Calculated properties

monoclinic HfO₂, S replacing O paired with N replacing O (SO–NO), charge 0, spin 1/2, on the O site with 4 Hf at a mean 2.20 Å and the O site with 3 Hf at a mean 2.08 Å, about C1 symmetry, nucleus: S with 5 Hf at 2.43 to 3.07 Å, 1 N at 2.49 Å and 3 O at 2.62 to 2.72 Å, part of the defect, 2.49 Å from the atom with the most spin; hybrid DFT (HSE06) (remark: this charge is never the stable one; the isotropic part lacks core polarization); sulfur-33 hyperfine interaction principal value closest to zero: 25.4 MHz; sulfur-33 hyperfine interaction principal value of second-largest magnitude: 26.4 MHz; largest-magnitude principal value of the ³³S hyperfine tensor: 149 MHz